Simulation summary

At the HSE06 level, AsSb3Se3Te3 (space group Pm) shows a theoretical direct band gap of 0.540 eV.
At the r²SCAN level, AlB2 (space group P6/mmm) shows a N(E) within ~0.4 eV of EF of 0.118 states/eV per atom.